hexagonal Cu3Ga (P63/mmc), neutral Cu_Ga defect, 24-atom cell, Ga-rich; GGA-PBE; E_form: 0.65 eV
RuGa3 (P42/mnm), neutral Ga vacancy (2-fold site), 32-atom cell, Ru-rich; PET-MAD-S 1.6 (machine-learned potential); E_form: 1.29 eV
monoclinic Sc3AlN4 (C2/m), neutral V_N defect (next to 2 Al and 4 Sc), 48-atom cell, from the pure elements; r²SCAN; E_form: 3.79 eV
orthorhombic TiCo2NiSi5 (Imm2), neutral V_Si defect (next to 3 Co, 1 Ni and 6 Si), 36-atom cell, from the pure elements; PET-OMAD-S (machine-learned potential); E_form: 2.60 eV